| Crystal | Symmetry | System | Functional | Calculated band gap [eV] | experimental value |
|---|---|---|---|---|---|
| lizardite-1T (Mg3H4Si2O9) | - | - | vdW-DF3-opt1 | 4.35 | - |
| Y4ScSe4 | #87 | - | vdW-DF-cx | 0.00 | - |
| Au2Cu2Sn3Bi(11-20) slab | #156 | 4.3 Å slab | HSE06 | 0.00 | - |
| HfOsAs | #189 | - | HSE06 | 0.00 | band gap 0 eV (C22 (Fe2P type), a metal, no gap) |
| IrGa2O6(100) slab | #58 | 9.0 Å slab | HSEsol+SOC | 0.00 | - |
| NiAs-type vanadium(II) sulfide | - | - | HSE06 | 0.00 | - |
| Zr3Ti3Ge2Si | P-62m | (10-10) surface, 12.1 Å film | HSE06 | 0.00 | - |
| WRu5Al4(110) slab | #123 | 8.4 Å slab | r2SCAN+SOC | 0.00 | - |